Calculated properties

Crystal	Space group	Theory	Result	observed
MnF4	I4/mmm	r2SCAN+U	density 3.78 g/cm³	-
Gd<sub>2</sub>SiO<sub>4</sub>Te	Pbcm	r2SCAN	density 7.29 g/cm³; E<sub>compound</sub> − E<sub>competing</sub> phases 0 meV atom⁻¹; cohesion energy 6.42 eV/atom	-
KAgLa<sub>2</sub>Se<sub>4</sub> (potassium silver lanthanum selenide)	Imma	r2SCAN	density 5.20 g/cm³; E<sub>compound</sub> − E<sub>competing</sub> phases 90 meV atom⁻¹; cohesion energy 4.44 eV/atom	-
Sc<sub>6</sub>Ta<sub>3</sub>N<sub>7</sub> (scandium tantalum nitride)	R-3m	r2SCAN	density 7.78 g/cm³; E<sub>compound</sub> − E<sub>competing</sub> phases 19 meV atom⁻¹; cohesion energy 6.90 eV/atom; total DOS at the Fermi energy 0.18 per eV per atom	-
BiPt<sub>2</sub>O<sub>4</sub> (bismuth platinum oxide)	I4<sub>1</sub>/a	PBE	density 11.96 g/cm³; E<sub>compound</sub> − E<sub>competing</sub> phases -4 meV atom⁻¹; cohesion energy 4.48 eV/atom; total DOS at the Fermi energy 0.34 per eV per atom	-
Ta<sub>2</sub>BAs<sub>2</sub>	P-3m1	r2SCAN+rVV10	density 10.10 g/cm³; E<sub>compound</sub> − E<sub>competing</sub> phases 292 meV atom⁻¹; cohesion energy 6.23 eV/atom; total DOS at the Fermi energy 0.43 per eV per atom	-
LuOs<sub>3</sub>B<sub>2</sub> (lutetium osmium boride)	P6/mmm	PBE	density 15.96 g/cm³; E<sub>compound</sub> − E<sub>competing</sub> phases 92 meV atom⁻¹; cohesion energy 7.30 eV/atom; total DOS at the Fermi energy 0.46 per eV per atom	-
Hg<sub>3</sub>TlO<sub>2</sub>F<sub>3</sub>	Cm	PBE	density 8.15 g/cm³; E<sub>compound</sub> − E<sub>competing</sub> phases -3 meV atom⁻¹; cohesion energy 2.37 eV/atom	-
monoclinic caustic soda	-	r2SCAN	density 2.16 g/cm³; cohesion energy 3.52 eV/atom	NaOH (Cmcm): density = 2.03 g/cm³, cohesive energy = 3.4539 eV per atom (298 K)
CsRbNa<sub>2</sub>H<sub>4</sub> (cesium rubidium sodium hydride)	Cmc2<sub>1</sub>	r2SCAN	density 2.35 g/cm³; E<sub>compound</sub> − E<sub>competing</sub> phases 45 meV atom⁻¹; cohesion energy 1.84 eV/atom	-
ScBeCH	R-3m	PBEsol	density 3.11 g/cm³; total DOS at the Fermi energy 0.11 per eV per atom	-
W<sub>2</sub>ReN<sub>3</sub> (tungsten rhenium nitride)	P4/mmm	r2SCAN	density 14.60 g/cm³; E<sub>compound</sub> − E<sub>competing</sub> phases 109 meV atom⁻¹; cohesion energy 6.67 eV/atom; total DOS at the Fermi energy 0.29 per eV per atom	-